Simulation summary

r²SCAN gives C2TeY2 (C2/m) a N_C,p(EF) of 0.103 per eV per atom of any kind.